{"formula": "In2GaAlO4 (indium gallium aluminum oxide)", "sg": "P-31m", "case": "-0.5% isotropic strain within the (0001) plane", "xc": "GGA-PBE", "εzz (z normal to the (0001) plane) [%]": 0.105}